First-principles data

Formula & Symmetry & Theory & Calculated band gap [eV] \\
\hline
Sr2IrTaO6 & #225 & HSE06 & 3.48 \\